{"compound": "4H-SiC(0001), with one H on each top Si atom, after replacing 6.1 H per nm² by F", "system": "cell area 0.98 nm²", "method": "r2SCAN+rVV10", "remark": "on the hexagonally stacked one of this polytype's two terraces; this method missed its lab check on level shifts", "valence band maximum of the slab's upper half relative to vacuum [eV]": -7.51, "LUMO level of the upper half of the slab relative to vacuum [eV]": -4.48}
{"compound": "indium gallium oxide (amorphous, 2 In per 1 Ga)", "system": "O atom (of a hydroxyl; neighbours Ga at 1.91 Å (which has 4 O), Ga at 1.95 Å (5 O); H at 1.016 Å; 1.02 Å from the defect) at interstitial H (charge +1; as a hydroxyl; nearest metals Ga at 2.3 Å, Ga at 2.5 Å, In at 2.7 Å, In at 3.1 Å and In at 3.3 Å)", "method": "LAK ΔSCF on r2SCAN geometries", "remark": "a learned potential made the glass; includes a lasting rearrangement of the glass; without the cell's charged background, about 0.2 eV higher per unit of positive charge", "EB(O 1s) − ⟨EB(O 1s, defect-free film)⟩ [eV]": 1.21}
{"compound": "m-ZrO2", "system": "F_i-Si_Zr complex, lowest formation energy configuration for each q", "method": "HSE06", "remark": "not checked against measurements", "relaxation volume in charge state -1 with the Fermi level at the valence band maximum [Å3]": 14.6, "relaxation volume for q = -1, EF at the CBM [Å3]": 15.1, "dΔE_f/dε for (001) in-plane biaxial strain (positive in tension), q = -1, εF = 0 at the VBM [meV/%]": -166, "dE_f/dε (uniaxial stress ∥ [100], tensile ε > 0, q = -1, EF = E_VBM) [meV/%]": -115}
{"compound": "wz-AlN:Ca,Si with 8.33% Ca and 8.33% Si as percentages of all cation sites", "system": "(0001) film, +2% biaxial strain, one Al40Ca4Si4N48 SQS, single-domain", "method": "PBEsol", "remark": "the same calculation in r2SCAN+rVV10 missed its lab check", "d33,eff of a clamped film along the film normal [pm/V]": 7.75}
{"compound": "substrate-free film comprising 5 (111) cation planes of the cubic HfO2 crystal (P-43m)", "system": "2 O replaced by NH on each surface per 44 Å² cell", "method": "PBEsol on r2SCAN+rVV10 geometries", "remark": "not checked against measurements; the film left that phase as it relaxed, and what it became depends on the search", "surface excess energy per unit area, averaged over the top and bottom surfaces and referenced to the crystal and free NH3 and H2O at 0 K [J m⁻²]": 1.761, "energy measured from bulk monoclinic (P21/c) and reservoirs of free NH3 and H2O at 0 K [meV per cation]": 643.8}
{"compound": "perovskite SrTiO3 with 3 Ba for Sr in 4 formula units", "system": "lowest arrangement found, (110) film clamped to the lattice of SrRuO3, space group Pmm2", "method": "r2SCAN+rVV10", "remark": "not checked against measurements; for one orientation of the dopants", "energy cost of straining the stress-free cell [meV per formula unit]": 33.5, "average in-plane stress (tensile positive) [GPa]": -5.7, "biaxial strain (positive = tensile) [%]": -1.72}
{"compound": "amorphous phase of In-Ga-Zn-O with 4:1:1 cation stoichiometry", "system": "In atom (bonded to 6 O at 2.14 to 2.30 Å) (the higher in coupling of 2 such), undefected host, quenched structure no. 4", "method": "HSE06 on r2SCAN geometries", "remark": "such values missed their lab check, which had only other elements; a learned potential made the glass", "quadrupole coupling constant C_Q of ¹¹⁵In [MHz]": 98}
{"compound": "beta-Si3N4", "system": "Mg_Si, charge -1, spin 1/2, about Cs symmetry, nucleus: Si with 4 N at 1.73 to 1.74 Å, 3.34 Å from the atom with the most spin, mean of 4 alike", "method": "r2SCAN on HSE06 geometries", "Voronoi atomic spin population ρ [electrons]": 0.000}
{"compound": "gaseous Mo(NH2)⁻", "system": "quintet, anion of: amidomolybdenum", "method": "ωB97M-V//ωB97X-D3(BJ)", "electronic energy of the septet state with respect to the quintet state [eV]": 0.37}
{"compound": "clean (111) facet of Cu", "system": "pinacolborane adsorbed, supercell area of 0.88 nm²", "method": "RPBE//r2SCAN+rVV10", "remark": "not checked against measurements", "E_ads of the molecule (negative = bound) [eV]": 0.62}
{"compound": "otherwise hydrogen-terminated Si(110) surface", "system": "band of the rock of SiH3 bonded to Si (mixed with the motion of the slab's own bonds; 2 modes per cell) at the reacting site after the step SiH3Cl(g) → SiH3* + Cl* (at two bonded surface atoms (bare Si and bare Si)), simulation cell of 1.3 nm²", "method": "r2SCAN+rVV10", "remark": "not checked against measurements; this method's intensities are noisy on Si and Ge, and weak ones by twofold or more; the product may have lower forms", "integrated IR absorption intensity per cell, polarised along the surface normal [km/mol]": 4.0}
{"compound": "PtSi", "space_group": "Pnma, no. 62", "system": "free-standing (010) nanofilm (thickness 0.72 nm), thickness 4 ML, temperature 300 K, current direction [001]", "method": "r2SCAN", "remark": "not checked against measurements", "ballistic conductance per unit width G/W [G₀/nm]": 3.78, "ballistic conductance per unit area [×10¹⁵ S/m²]": 0.405, "ballistic conductance per area normalized to the bulk value": 1.04, "σ/σ_bulk (same constant τ)": 0.563}
{"compound": "RuAl", "space_group": "Pm-3m, no. 221", "system": "V_Ru–Cl complex, 8 Al and 3 Ru around the chlorine atom", "method": "r2SCAN", "net Bader charge of chlorine [e]": -0.88, "Cl Bader volume [Å3]": 17.2}
{"compound": "amorphous In-Ga oxide (In:Ga = 1:1)", "system": "In atom (neighbours O at 2.12, 2.19, 2.20 and 2.33 Å; nearest metal Ga at 3.12 Å; 1.99 Å from the defect) with the most spin in its sphere at an O vacancy (charge +1; the missing O was bonded to 2 In and 1 Ga; nearest metals In at 2.0 Å, In at 3.0 Å, Ga at 3.1 Å, Ga at 3.2 Å and Ga at 3.3 Å)", "method": "HSE06 on r2SCAN geometries", "remark": "a learned potential made the glass; this form is never the stable one in HSE06", "integrated s spin density within the atom's PAW sphere [electrons]": 0.268, "p-orbital spin population in the atom's PAW sphere [electrons]": 0.093, "l = 2 spin population in the atom's PAW augmentation sphere [electrons]": 0.000}
{"compound": "indium gallium oxide (amorphous, 3 In per 1 Ga)", "system": "O atom (neighbours In at 2.09 Å (which has 5 O), In at 2.15 Å (6 O), Ga at 2.16 Å (5 O), In at 2.38 Å (6 O)), quenched sample no. 4, free of defects, convolved with a 1 eV broadening function, energies calibrated on the observed peak of ZnO", "method": "LAK with a full core hole on r2SCAN geometries", "remark": "not checked against measurements; a learned potential made the glass", "O K-edge XAS peak cross-section (1st of 2 peaks) [Mb]": 1.11, "O K-edge absorption cross section at the 2nd of 2 peaks [Mb]": 0.66}
{"compound": "bilayer of a-Al2O3 on top of a-In3GaZn2O8", "system": "Ga atom (bonded to 5 O at 1.91 to 2.12 Å; 1.0 Å into the amorphous In3GaZn2O8 from the interface) in a stack", "method": "r2SCAN ΔSCF on HSE06 geometries", "remark": "atoms' shifts narrowly missed their lab check; one small model of the interface", "gallium 2p binding energy minus its average over the interior of the amorphous In3GaZn2O8 layer [eV]": 0.37}